DFT results

DFT (r2SCAN) run on Ti4Ni4SnGeSi2 (Pm) (remark: doubtful: it includes the strain energy of another functional's geometry) finished: mixing energy relative to Ti2Ni2GeSi and Ti2Ni2SnSi in the Pmn21 structure = 12.70 meV/atom